crystal	symmetry	case	method	average volume per atom [Å^3/atom]
rhombohedral HfTiCr3As5	R3m	-	DFT (r2SCAN)	17.5
rhombohedral Si2Se3	R-3	-	r2SCAN+rVV10	28.3
MgTaN2	Pnnm	no spin	DFT (r2SCAN)	10.3
triclinic ScTeI7	P-1	-	DFT (r2SCAN)	43.0
hexagonal Y5B2	P-6m2	-	DFT (r2SCAN)	23.7
orthorhombic TbTiVN4	Pnma	-	DFT (r2SCAN)	12.1
orthorhombic NbP2Se7	Cccm	non-spin-polarized	r2SCAN+rVV10	24.8
Nb3Cr2In	Pmma	-	DFT (r2SCAN)	16.8